With RPBE//rev-vdW-DF2, we obtain for the reaction Mo(C6H6)(CO)3* → Mo(CO)3* + C6H6* on Mo(110) (remark: it probably has a faster way to split; only an estimate, as no saddle converged) an activation energy from the adsorbed reactant of 1.12 eV and a transition-state energy referenced to the vapour-phase reactant of -1.55 eV.

Calculations on the gas-phase ion-pair formation e⁻ + SiMe(NH2)2 → SiMe(NH2)⁺ + NH2⁻ + e⁻ with B2GP-PLYP-D3(BJ)//ωB97X-D3(BJ) (remark: not checked against measurements) yield a thermochemical onset at 0 K of 9.98 eV.